Computed values

Crystal & Space group & Method & Formation energy from the elements [eV/atom] & measured \\
\hline
ordered Ge0.75Si0.25O2 & P-4 & r²SCAN & -2.0 & - \\
AuInMg2 & P4/mmm & r²SCAN & -0.4 & - \\
F8SSi & R3m & rev-vdW-DF2 & -2.4 & - \\
ordered NiGa0.5Al0.5 & P-6m2 & r²SCAN & -0.5 & - \\
LuBO3 & Imma & PBE0 & -2.8 & - \\
BiGa4Sb3 & I-42m & r²SCAN & -0.2 & - \\
Sc4BiS2 & Cmcm & r²SCAN & -1.5 & - \\
CaOs6Si4 & P-6m2 & r²SCAN & -0.2 & - \\
Bi8PbSe & Imm2 & r2SCAN+rVV10 & -0.1 & - \\
BiS3Sc & Pnma & r²SCAN & -1.3 & - \\
AuCu2Na3O6 & C2/m & r2SCAN+U & -1.1 & - \\
Cu2GePbS4 & P3121 & HSE & -0.5 & - \\
Re2TaTi & R-3m & r²SCAN & -0.5 & - \\
Bi3La19S29Sr5 & P1 & r²SCAN & -2.3 & - \\
Al2GeSb4Zn & Pmn21 & r2SCAN+rVV10 & -0.1 & - \\
ZnSi4C3N2 & I-4m2 & r²SCAN & -0.5 & - \\
Mg4HgCd3Zn4As8 & C2/c & r²SCAN & -0.4 & - \\
CuIr4Li3Si4Ti4 & P-43m & r²SCAN & -0.8 & - \\
Al5Co2 & P63/mmc & r²SCAN & -0.4 & formation enthalpy -70 kcal/mol (hexagonal) \\
MgPb4 & P-3m1 & r2SCAN+rVV10 & 0.0 & - \\
F3InNTa & Cmc21 & HSE & -2.1 & - \\
CrS3Tm & P6322 & r²SCAN & -1.7 & - \\
ReGaGe & I4mm & r2SCAN+rVV10 & -0.1 & - \\
In3Se4 & R-3m & r2SCAN+rVV10 & -0.7 & - \\
B4Co3Fe & Pmn21 & r²SCAN & -0.2 & - \\
GeMo6Ru & Pm-3 & r²SCAN & 0.0 & - \\
Cs2O3Sn & Cmcm & r²SCAN & -1.8 & - \\
BiLaLiSn & P4/nmm & r2SCAN+rVV10 & -0.8 & - \\
Tl2Sb2O(PO4)2 & C2/c & r²SCAN & -1.8 & - \\
Sr2RuPbC24H24Cl8 & P-1 & r2SCAN+rVV10 & -0.5 & - \\
PtTe & R-3m & r2SCAN+rVV10 & -0.4 & - \\
H2Mg & Cmce & HSE06+D3 & -0.2 & H2Mg (rutile type, P42/mnm): formation enthalpy -74.5 kJ/mol (298 K) \\